First-principles data

Q: What does DFT-r2SCAN give for C5 Cr1 Mo2 Zr2 in R3m (uniaxial strain ε = +1% along [0001])?
A: The volume is 11.1 A^3/atom.

Q: What does r2SCAN+D3(BJ) give for ordered TiSe1.5Te0.5 in P-6m2?
A: The volume is 23.3 A^3/atom.